Crystal & System & Theory & Remark & Apparent activation energy relative to the gas-phase reactant [eV] \\
\hline
reaction SiH3N(CH3)2* → N(CH3)2* + SiH3* on Co/Si-terminated CoSi(100) precovered with 3.2 Me-amd per nm² & 1.56 nm² cell, Me-amd: N,N'-dimethylacetamidinate & RPBE//rev-vdW-DF2 & the layer has a lower arrangement that the search missed; only an estimate, as no saddle converged & 2.65 \\